Computed values

compound; symmetry; system; theory; remark; result
gas-phase abstraction Ni(EtCp)2 + H → Ni(cyclo[C(CH2CH2)CHCHCHCH])(EtCp) + H2; -; -; r²SCAN-D4//ωB97X-D3(BJ); "the same calculation in ωB97M-V missed its lab check on activation energies; spin-contaminated; part of the path wasn't followed, so the barrier may be higher"; activation enthalpy at 298 K (from separated reactants, doublet path) 10.3 kJ/mol
slab model of the tetragonal ZrO2 (110) surface (P42/nmc, free-standing, 6 cation layers); -; hkl in the 3.6 × 3.6 × 5.2 Å cell setting, 1 HCl/26 Å² adsorbed on each face; r²SCAN on r²SCAN+rVV10 geometries; not checked against measurements; energy of the crystal that it was cut from relative to the bulk monoclinic (P21/c) phase 79.8 meV per cation
hexagonal GaN; -; Ga vacancy neighboring substitutional As on the N site, charge -2, spin 1/2, about Cs symmetry, nucleus: Ga with 3 N at 1.94 to 1.97 Å and 1 As at 2.37 Å, 2.37 Å from the atom with the most spin; PBEsol on HSE06 geometries; -; "quadrupole coupling eQVzz/h of ⁶⁹Ga -8.21 MHz; net spin on the atom (in its Voronoi cell) 0.043 electrons"
gaseous AlMe2; -; -; PBE0-D3(BJ); -; "dipole moment 0.43 D; HOMO energy -4.98 eV; calculated HOMO-LUMO gap 3.22 eV; zero-point energy 182.5 kJ/mol; standard entropy at 298 K 312 J/(mol K); harmonic wavenumber of the strongest infrared band 738 cm-1"
gaseous Rh(thd)(CO)2⁺; -; cation of: dicarbonyl(2,2,6,6-tetramethyl-3,5-heptanedionato)rhodium; ωB97M-V//ωB97X-D3(BJ); -; ground-state spin multiplicity 2
amorphous Al2O3 with 7.2 OH per nm²; -; "reaction O-H* + WF6 → O-WF5* + HF at a full inhibitor layer of bis(dimethylamino)dimethylsilane (bound by SiMe2(NMe2)2 + H* → SiC4H12N* + C2H7N; 1.8 per nm²), 1.11 nm² cell, gas at 10 Pa"; transition-state theory on HSE06-D3(BJ)//r²SCAN+rVV10; "not checked against measurements; from a constrained structure, not a true saddle; one patch of a glass that a learned potential made; the slab has a lower form; the top may be a constrained point on the way into the layer; with estimated vibrations"; "log10 of the net rate per site in s⁻¹, ignoring competing reactions (250 °C) -1.6; log10 of the net rate per site in s⁻¹, ignoring competing reactions (400 °C) -1.2; log10 of the net rate per site in s⁻¹, ignoring competing reactions (550 °C) -0.8"
gaseous SnMeBr3⁺; -; doublet, cation of: tribromo(methyl)tin; ωB97X-D3(BJ); -; "Hirshfeld charge on the Sn atom 0.60 e; Hirshfeld charge on the methyl ligand 0.11 e; least positive Hirshfeld charge on one Br atom 0.01 e; most positive Hirshfeld charge on one Br atom 0.14 e; Hirshfeld spin population on the Sn atom 0.01; Hirshfeld spin population on the methyl ligand 0.00"
clean TiN (100) facet; -; "reaction Ru(tmm)(CO)3 → Ru(tmm)(CO)2* + CO* (Ru(tmm)(CO)3 = tricarbonyl(trimethylenemethane)ruthenium) at a full inhibitor layer of 1,2,4-triazole (bound by triazole → C2H2N3* + ½ H2; 5.6 per nm²), A = 1.78 nm², P = 10 Pa"; transition-state theory on r²SCAN+rVV10; "not checked against measurements; from a constrained structure, not a true saddle; the final products' energy is unknown; with estimated vibrations"; "log10 of the net rate per site in s⁻¹, ignoring competing reactions (150 °C) -44.5; log10 of the net rate per site in s⁻¹, ignoring competing reactions (250 °C) -36.5; log10 of the net rate per site in s⁻¹, ignoring competing reactions (350 °C) -31.0"
first transition state in the aqueous cleavage of the Zn-O bond of Zn(OH)(H2O)2-OGa(OH)2(H2O) (a cluster model of an oxide of In, Ga, Zn or Sn, such as IGZO or ITO) by oxalic acid; -; "3 further explicit waters, etchant at 1 mol/L, a path on which the metal first binds the new group; at this point: Zn-O forms"; B3LYP-D4/C-PCM; -; "Zn-O distance (bond to the leaving group) 2.043 Å; magnitude of the imaginary frequency 54 cm-1; Zn-O distance (forming bond) 2.988 Å; angle between the forming bond and the bond to the leaving group 97 degrees"
CHC(CH)NCH(ads) → CHCCH(ads) + HCN(ads) on CoSi2(111) with Si termination; -; -; rev-vdW-DF2; this method missed its lab check; activation barrier from the adsorbed reactant 0.91 eV
amorphous In-Ga-Zn-O (In:Ga:Zn = 2:1:2); -; "O atom (bonded to 2 In and 1 Zn; 3.10 Å from the defect) at interstitial H (charge -1; as a hydroxyl; nearest metals Zn at 2.3 Å, In at 2.5 Å, Zn at 2.5 Å, In at 2.6 Å and Ga at 2.7 Å)"; LAK on r²SCAN geometries; "such values missed their lab check; a learned potential made the glass; it may ionize in a larger cell; metals trap two of the electrons, and in HSE06 such forms are almost never as stable as charge +1; includes a lasting rearrangement of the glass"; quadrupole coupling C_Q of ¹⁷O 3.84 MHz
bare Ru(0001); -; "reaction AlH3(NMe3) → AlH2(NMe3)* + H* (AlH3(NMe3) = trihydrido(trimethylamine)aluminium) at a full inhibitor layer of aniline (bound by aniline → C6H6N* + ½ H2; 1.9 per nm²), 1.57 nm² cell, gas at 10 Pa"; transition-state theory on rev-vdW-DF2//r²SCAN+rVV10; "not checked against measurements; assumes that the H is carried off; no path to this product was searched; with estimated vibrations"; "log10 of the net rate per site in s⁻¹, ignoring competing reactions (150 °C) 4.4; log10 of the net rate per site in s⁻¹, ignoring competing reactions (250 °C) 4.4; log10 of the net rate per site in s⁻¹, ignoring competing reactions (350 °C) 4.3"
gas-phase dissociative electron attachment e⁻ + WO2(OEt)2 → WO(OEt)2 + O⁻; -; -; B2GP-PLYP-D3(BJ)//ωB97X-D3(BJ); not checked against measurements; thermochemical threshold energy at 0 K 5.70 eV
Si-rich hydrogenated amorphous silicon nitride (a-SiN:H, 13 at.% H, Si52N56H16 supercell); -; reaction Si-Si + H2O → Si-OH + H-Si of one molecule with one Si-Si bond, one typical site, d(Si–Si) = 2.34 Å, attacked Si bound to 3 N + 1 Si, leaving Si to 2 N + 2 Si, ∠(attacked–leaving–neighbor) = 98°, 118°, 121°; PBE0-D3(BJ) on r²SCAN+rVV10 geometries; the glass is a bond-switching model; "calculated gap of the cell at Γ (before the molecule comes) 4.08 eV; calculated gap of the cell at Γ (with the molecule beside it, before it reacts) 4.01 eV; calculated gap of the cell at Γ (in the product) 4.08 eV"
amorphous phase of InGaZnO4 (270 K/ps quench); -; "O atom (bonded to 1 In and 2 Ga; 3.79 Å from the defect) at interstitial H (charge +1; as a hydroxyl; nearest metals Zn at 2.3 Å, In at 2.5 Å, Zn at 2.8 Å, In at 2.9 Å and Zn at 3.1 Å)"; HSE06 on r²SCAN geometries; "such values missed their lab check; a learned potential made the glass"; quadrupole coupling C_Q of ¹⁷O 4.06 MHz
dissociation of adsorbed CH2CH2I into adsorbed C2H4 and I on Ni(111); -; -; r²SCAN+rVV10//rev-vdW-DF2; not checked against measurements; reaction energy (each species adsorbed separately) -2.45 eV
amorphous In-Ga-Zn-O (In:Ga:Zn = 2:2:1); -; O atom (bonded to 1 In and 2 Ga at 1.85 to 2.11 Å) (the lower in coupling of 2 such), defect-free, melt-quenched sample 5; LAK on r²SCAN geometries; "such values missed their lab check; a learned potential made the glass"; quadrupole coupling C_Q of ¹⁷O 4.23 MHz
amorphous SiO2 with 4.1×10¹⁴ OH/cm²; -; "reaction O-[C2H6ClSi]* + MoCl5 → O-MoCl4* + [C2H6ClSi]Cl at a full inhibitor layer of dichlorodimethylsilane (bound by SiMe2Cl2 + H* → SiC2H6Cl* + HCl; 2.8 per nm²), A = 1.45 nm², P = 10 Pa"; transition-state theory on rev-vdW-DF2//r²SCAN+rVV10; "not checked against measurements; an unconfirmed saddle; one patch of a glass that a learned potential made; the slab has a lower form; with estimated vibrations"; log10 of the rate constant of the reaction from the adsorbed state in s⁻¹ (400 °C) -7.7
AlH2Cp adsorbed on Al-terminated Al3Ta(110); -; -; rev-vdW-DF2; -; "zero-point energy change on adsorption 0.04 eV; net Bader charge on the adsorbate -1.00 e; work function change on adsorption (one adsorbate per 1.4 nm²) -0.32 eV; highest harmonic wavenumber of the adsorbate 3129 cm-1"
scandium-doped tetragonal ZrO2 (P42/nmc), 6.25% of cation sites, with O vacancies on 1.56% (compensating) plus 1.56% (uncompensated) of O sites; -; relaxed lattice parameters and positions (zero stress), one Zr30Sc2O62 SQS, no configurational averaging; r²SCAN+rVV10; -; "effective coordination number of Sc 6.3; mean bond length of Sc 2.146 Å; effective coordination number of Zr 6.6; mean bond length of Zr 2.155 Å; effective coordination number of O 3.4; mean bond length of O 2.155 Å"
gas-phase dissociation NiCp(OH)⁻ → NiCp⁻ + OH; -; -; ωB97M-V//ωB97X-D3(BJ); "not checked against measurements; the double hybrid and the other functionals disagree; a ground state's spin is unsure"; dissociation energy at 0 K 4.39 eV
hcp Os; -; r2SCAN-optimized geometry; r²SCAN + Boltzmann transport with a constant mean free path; "this method missed its lab check; the mean Hall coefficient's sign depends on the scattering that is assumed; the bands' parts of the mean Hall coefficient nearly cancel, so unequal scattering could change even its sign"; "ordinary weak-field Hall coefficient at 295 K (negative if electron-like) (field along a) 0.150 ×10⁻¹⁰ m³/C; ordinary weak-field Hall coefficient at 295 K (negative if electron-like) (field along c) -0.397 ×10⁻¹⁰ m³/C; ordinary weak-field Hall coefficient at 295 K (negative if electron-like) (averaged over directions) -0.032 ×10⁻¹⁰ m³/C"
amorphous TiO2 with 4.1 OH per nm²; -; "HfCl4 adsorbed on a full inhibitor layer of butylphosphonic acid (bound by BuPO3H2 + OH* → PC4H10O3* + H2O; 3.4 per nm²), less one molecule per cell,, 1.46 nm² cell"; transition-state theory on ωB97M-V//r²SCAN+rVV10; "not checked against measurements; a better pose may have been missed; one patch of a glass that a learned potential made; the reference layer relaxed to a lower form; with estimated vibrations"; "Arrhenius activation energy of molecular desorption (250 °C) 1.45 eV; log10 of the rate constant of molecular desorption in s⁻¹ (150 °C) -0.1; log10 of the rate constant of molecular desorption in s⁻¹ (250 °C) 3.2; log10 of the rate constant of molecular desorption in s⁻¹ (350 °C) 5.5"
indium gallium oxide (amorphous, 3 In per 1 Ga); -; "In atom (with a share of the trapped electrons; neighbours O at 2.20, 2.24 and 2.30 Å; nearest metal In at 2.89 Å; 1.87 Å from the defect) at an O vacancy (charge 0; the missing O was bonded to 4 In; nearest metals In at 1.9 Å, In at 2.1 Å, In at 2.3 Å, In at 3.0 Å and Ga at 3.2 Å)"; DFT (r2SCAN); "not checked against measurements; a learned potential made the glass; it may ionize in a larger cell; with the core hole its sign may differ"; "initial-state In 1s binding-energy shift (relative to its element's mean in the defect-free film) 0.29 eV; initial-state In 1s binding-energy shift (relative to the same atom without the defect) 0.15 eV"
gaseous FeCp(SiH3)(CO)2⁺; -; doublet, cation of: dicarbonyl(cyclopentadienyl)(silyl)iron; ωB97X-D3(BJ); -; "shortest Fe-C distance (center to ligand) 1.843 Å; longest Fe-C distance (center to ligand) 2.121 Å; Fe-Si distance 2.390 Å; C-Fe-C angle 103 degrees; C-Fe-Cp angle 128 degrees; smallest C-Fe-Si angle 79 degrees"
the reaction RhCl(CO)2* + H* → Rh(CO)2* + HCl* on Rh(111); -; -; r²SCAN+rVV10//rev-vdW-DF2; "this method puts whole depositions too far uphill; the slab's lower magnetic state isn't used"; reaction energy (each species adsorbed separately) 1.42 eV
TaClBr⁺ formation from gas-phase TaClBr2 (e⁻ + TaClBr2 → TaClBr⁺ + Br + 2e⁻); -; -; r²SCAN-D4//ωB97X-D3(BJ); "not checked against measurements; a ground state's spin is unsure"; thermochemical threshold energy at 0 K 11.77 eV
monoclinic (P21/c) ZrO2 where Sc occupies 3.12% of the cation sites and Cl occupies 1.56% of the anion sites; -; relaxed lattice parameters and positions (zero stress), one Zr31ScO63Cl SQS, no configurational averaging; hybrid DFT (HSE06); not checked against measurements; "shortest edge of the pseudocubic cell 5.153 Å; middle edge of the pseudocubic cell 5.230 Å; longest edge of the pseudocubic cell 5.297 Å"
gas-phase SiH3Cl fragmenting into SiH2Cl and atomic hydrogen; -; -; CCSD(T)//ωB97X-D3(BJ); not checked against measurements; bond dissociation energy at 0 K 3.90 eV
dangling bond on Si back-bonded to one Ge, one O and one Si near the interface between SiO2 and Si0.5Ge0.5(001) strained to the Si lattice; -; 0.7 Å into the Si0.5Ge0.5 from interface 2, total charge 0, reaction: Si• + H2 → Si-H + H; HISS; "one path at one site in one model; the released atom ends up bonded, not free; the same calculation in HSE06 missed its lab check"; "energy of the initial state relative to the neutral dangling bond alone and H2 in the gas 0.56 eV; energy of the transition state relative to the neutral dangling bond alone and H2 in the gas 1.17 eV; energy of the final state relative to the neutral dangling bond alone and H2 in the gas 0.44 eV; reaction energy from separated reactants to separated products 1.14 eV"
dissociative (e,2e) ionization of gas-phase SiH2(PH3) to PH3⁺ and neutral SiH2; -; -; CCSD(T)//ωB97X-D3(BJ); not checked against measurements; thermochemical threshold energy at 0 K 10.75 eV
4H-SiC; P6_3mc, no. 186; substitutional Co on the Si site, 4H polytype, charge -2, spin 3/2, on the hexagonal site of Si, about C3v symmetry, nucleus: C with 3 Si at 1.82 Å and 1 Co at 2.03 Å, 2.03 Å from the atom with the most spin; r²SCAN on HSE06 geometries; -; net spin on the atom (in its Voronoi cell) 0.064 electrons